Computed values

Compound & System & Functional & Remark & log10 of the high-pressure-limit rate constant (cm³ molecule⁻¹ s⁻¹) at 100 °C & log10 of the high-pressure-limit rate constant (cm³ molecule⁻¹ s⁻¹) at 200 °C & log10 of the high-pressure-limit rate constant (cm³ molecule⁻¹ s⁻¹) at 300 °C & log10 of the high-pressure-limit rate constant (cm³ molecule⁻¹ s⁻¹) at 400 °C \\
\hline
gas-phase ligand exchange via proton transfer Rh(CH₂CHCH₂)(CO)₂ + CH₃C(O)OH → Rh(CH₃C(O)O)(CO)₂ + CH₃CHCH₂ & - & transition-state theory with Eckart tunneling on ωB97M-V//ωB97X-D3(BJ) & this method missed its lab check on rates; part of the path wasn't followed, so the barrier may be higher & -24.3 & -22.5 & -21.3 & -20.4 \\
gas-phase ligand exchange via proton transfer Ga(CH₃)₃ + HN(CH₃)₂ → Ga(N(CH₃)₂)(CH₃)₂ + CH₄ & - & transition-state theory with Eckart tunneling on r²SCAN-D4//ωB97X-D3(BJ) & the same calculation in ωB97M-V missed its lab check on rates & -19.5 & -18.5 & -17.8 & -17.3 \\
gas-phase reaction Ru(C2H5)Cp(CO)2 + cyclo[OSiH2OSiH2OSiH2OSiH2] → Ru(OSiH2OSiH2OSiH2OSiH2CH2CH3)Cp(CO)2 & second reactant: a molecular model of a siloxane ring of four Si; surface modeled: silica & transition-state theory with Eckart tunneling on PW6B95-D3(BJ)//ωB97X-D3(BJ) & not checked against measurements & -47.5 & -41.1 & -36.8 & -33.8 \\
MoBr₄ + H₂O₂ → Mo(OOH)Br₃ + HBr (gas-phase protonolysis) & - & transition-state theory with Eckart tunneling on r²SCAN-D4//ωB97X-D3(BJ) & the same calculation in ωB97M-V missed its lab check on rates & -14.4 & -14.2 & -14.1 & -14.0 \\